DFT results

HSE06+D3 run on tetragonal AgCu₂AsS₄ in I4̄ finished: magnetization M = 0.00 μB per atom
HSE06 run on spinel CoIn₂S₄ finished: computed VBM–CBM gap = 1.97 eV
r2SCAN run on tetragonal CeZr₂C₂N in P4/nmm finished: ΔH_f = -1.18 eV per atom
r²SCAN+rVV10 run on TaS2 in Pmma finished: D_calc = 6.67 g/cc, signed distance to the hull of all other phases (positive above) = 50 meV per atom, energy of cohesion = 5.99 eV per atom, DOS at the Fermi level = 0.24 per eV per atom [experimental value: TaS2 (phase not stated): cohesive energy = 5.87 eV per atom; TaS2 (β, hexagonal): density = 7.05 g/cm³]
r2SCAN run on orthorhombic Mg₃Ni₂ in Cmmm finished: magnetization M = 0.00 μB per atom
r²SCAN+rVV10 run on Bi16MoSb15Te48 in Cm finished: ΔH_f = -0.20 eV per atom
r2SCAN run on rhombohedral Mg₉Ge₂S₈ in R3m, point defect V_S×, S-rich conditions finished: formation energy = 4.53 eV
HSE06 run on rhombohedral LiMnScWO₆ in R3 finished: site magnetic moment (max.) = 4.11 μB, magnetization = 0.00 T, energy gain of the FM state over the most stable alternative spin configuration = -5 meV per magnetic atom
HSE06 run on rhombohedral YBO₃ in R3̄c finished: computed VBM–CBM gap = 7.04 eV
an optimally tuned hybrid with spin-orbit coupling run on PbSeO3 in P21/m finished: computed VBM–CBM gap = 4.42 eV [experimental value: band gap = 3.17 eV]
r2SCAN run on Ca4MgS5 in I4/m finished: static dielectric constant for point-charge screening = 19.0
vdW-DF3-opt2 run on trigonal Bi₂Ge₂S₅ in P3̄m1 finished: vacuum-level shift from one side of a freestanding layer to the other = 0.00 eV